tetragonal Ga3PAs2 (I-4m2) | DFT (PBE) | electron effective mass m*: 0.04 m_e